FeNiB2(010) slab (#11), 7.5 Å thick film | PBEsol (remark: doubtful) | nearest-neighbor distance averaged over all atoms: 1.916 Å | slab thickness between the outermost nuclei: 5.936 Å | shortest interatomic distance: 1.757 Å
AlTaO4(001) slab (#13), 4.9 Å thick film | HSE06@PBE | calculated E_gap: 4.58 eV
ScNbN2Br2, nanosheet | HSEsol | calculated largest eigenvalue gap in the neighborhood of the Fermi level: 1.601 eV | calculated energy gap between occupied and unoccupied states: 1.601 eV
hexagonal Rb3Sb (P63/mmc), (0001) surface, 16.7 Å film | PBEsol | calculated direct gap Eg,dir: 0.420 eV; vs measured: bulk Rb3Sb (β, Fm-3m): band gap 1.0 eV
MoSSe (#186), nanosheet, 4-layer-thick film | TPSS (remark: doubtful) | E_vac − EF: 3.63 eV
Al3Ag (#221) | PBEsol | near-Fermi-level density of states (DOS, window half-width ≈ 0.4 eV): 0.349 states/eV per atom | direction-averaged Drude plasma frequency: 10.32 eV | direction-averaged ρλ: 6.552 10⁻¹⁶ Ω m² | mixing energy relative to Al and Ag in the Fm-3m structure: 22.21 meV per atom
Pb2CuTeO6 (#87), N atom occupying an O lattice site (1-fold site), 1 out of 30 | PBEsol | ΔE_sub: 4.39 eV
CaNiGeH(100) slab (#129), 7.9 Å thick film | PBE | calculated E_gap: 0.00 eV
PbSnI4 (R-3m) | PBEsol+SOC | calculated largest eigenvalue gap in the neighborhood of the Fermi level: 1.475 eV | calculated energy gap between occupied and unoccupied states: 1.475 eV
CuAl2-type FeGe2 | PBEsol (remark: not the ground state) | magnetic moment per atom: 0.35 μB per atom
Na2AgIn3S6 (C2/m), (010) surface, 17.0 Å film | PBEsol | valence band maximum below the vacuum level: 4.94 eV
LiNO2 (Imm2), (100) surface, 9.9 Å film | PBE | nearest-neighbor distance averaged over all atoms: 1.447 Å | slab thickness between the outermost nuclei: 9.427 Å | shortest interatomic distance: 1.271 Å
Sn4P3 (R-3m) | PET-OMat-S (machine-learned potential) | heat of formation: -0.05 eV/atom
MgC2 (I4/mmm), (001) surface, 11.3 Å film | PBE | surface energy γ: 1.01 J/m^2
Sn2GeSi(11-20) slab (#156), film thickness: 4.3 Å, termination: H | PBE | calculated E_gap: 2.18 eV
LaYPd5Zn5 (#156), In atom occupying a Zn lattice site (site 3 of 3), 1 out of 15 | PBEsol | lattice parameter a: 5.319 Å | c-axis lattice parameter: 8.601 Å | average distance from the dopant site to its 6 nearest neighbors: 2.750 Å | lattice volume change on a per-atom basis: 1.316 %
TiH2, (110)-oriented slab, ~8 Å thick | PBE | near-Fermi-level density of states (DOS, window half-width ≈ 0.2 eV): 0.515 states/eV per atom
Bi3SbTe6 (#8), nanosheet, 3-layer-thick film | r2SCAN+D4 | effective mass of electrons: 0.11 m0
Al(001) slab (#225), 8.0 Å thick film | r2SCAN+D4 | E_vac − EF: 4.35 eV; vs measured: work function 4.41 eV (fcc, (001) face)
HfMoN2(11-20) slab (#187), 9.0 Å thick film | PBE (remark: doubtful: it includes the strain energy of another functional's geometry) | surface energy γ: 1.27 J/m^2
TiTaS2 (Imm2), (100) surface, 6.6 Å film | PBE | E_vac − EF: 3.77 eV
quartz-type GeO2(0001) slab, 7.7 Å thick film | LDA | valence band maximum below the vacuum level: 8.43 eV
L10 MnGa(110) slab (#123), 9.6 Å thick film | PBE | nearest-neighbor distance averaged over all atoms: 2.630 Å | slab thickness between the outermost nuclei: 8.082 Å | shortest interatomic distance: 2.606 Å
L12 Ni3Fe (Pm-3m), (111) surface, 6.0 Å film | MEAM (force field) | surface energy γ: 1.92 J/m^2
Cd2Zn2S3Te (#25), neutral Zn vacancy defect (next to 2 S and 2 Te), pure-element reservoirs, 32-atom supercell | PBE | ΔEf: 2.27 eV
MnFe2Pt4Ni5 (P4mm) | PBEsol | heat of formation: -0.15 eV/atom
ZnLa2P2Te(11-20) slab (#187), 6.9 Å thick film | RPBE | calculated E_gap: 0.78 eV
C (Ia-3) | r2SCAN | lattice parameter a: 4.473 Å
HfTa2W3C6 (Pm) | PBE | near-Fermi-level density of states (DOS, window half-width ≈ 0.4 eV): 0.361 states/eV per atom
Mg3ZnO4(110) slab (#123), 8.5 Å thick film | r2SCAN+D4 | surface energy γ: 1.15 J/m^2
TeO2, (001)-oriented slab, t ≈ 9 Å, outermost Te atoms replaced with Se | HSE06@PBE | calculated direct gap Eg,dir: 4.019 eV
Pb4SeS3 (Pm-3m) | PBEsol | maximum zone-centre vibrational frequency of the computational cell: 108.5 cm-1 | mixing enthalpy with respect to Fm-3m PbS and Fm-3m PbSe: 10.09 meV per atom